Simulation summary

HfCrN (P4/nmm), +2% uniaxial strain along [001]
functional: rev-vdW-DF2
calculated band gap Eg: 0.00 eV

Ru2NiAl3 (P4/mmm), +1.6% uniaxial strain along [001]
functional: LAK
calculated band gap Eg: 0.00 eV

Nb3Ru (Cmcm, No. 63), +2% biaxial strain in the (001) plane
functional: WC
calculated band gap Eg: 0.00 eV

hcp Al (P63/mmc), -1.6% uniaxial strain along [0001]
functional: DFT (PBEsol)
calculated band gap Eg: 0.00 eV
measured: unstrained Al (phase not stated): band gap = 0 eV (a metal, no gap)